Calculated properties

The band of the symmetric C-H stretch of CH3 bonded to Al (one mode per cell) at the reacting site after the step O-SiMe3* + AlMe2(OiPr) → O-AlMe(OiPr)* + SiMe4 (earlier: SiMe3(NMe2) binds at O-H and loses NMe2 as HNMe2) on hydroxylated α-cristobalite SiO₂(101) (single silanols, 4.9 OH/nm²) (1.6 nm² cell) was studied in r2SCAN+rVV10 (remark: such values missed their lab check in r2SCAN+rVV10; the product may have lower forms), where its harmonic frequency ω equals 3000 cm⁻¹, its fundamental frequency in the Morse oscillator model equals 2872 cm⁻¹ and its ν̃_harm with H replaced by ²H equals 2156 cm⁻¹.